Simulation summary

At the r²SCAN+rVV10 level, Sn(C2H6)(HF)2F2·2H2O (P1) shows a calculated density of 2.19 g/cm^3, an energy relative to competing phases of 60 meV per atom and a crystal binding energy relative to isolated atoms of 3.71 eV/atom.
According to r2SCAN meta-GGA, Mg8Ti2CO9 (R-3m) has a calculated density of 3.92 g/cm^3, an energy relative to competing phases of 2 meV per atom, a crystal binding energy relative to isolated atoms of 5.58 eV/atom and a total density of states (TDOS) at EF of 0.10 per eV per atom.
According to r²SCAN+rVV10, Tl2SnTe3 (Immm) has a calculated density of 7.89 g/cm^3, an energy relative to competing phases of 61 meV per atom, a crystal binding energy relative to isolated atoms of 2.84 eV/atom and a total density of states (TDOS) at EF of 0.66 per eV per atom. Experiment gives Tl2SnTe3 (orthorhombic, Pnma) a density of 7.6 g/cm³ (calculated from lattice parameters, X-ray density).
At the r2SCAN meta-GGA level, AgZn2BO4 (I-42m) shows a calculated density of 6.27 g/cm^3, an energy relative to competing phases of 45 meV per atom and a crystal binding energy relative to isolated atoms of 4.56 eV/atom.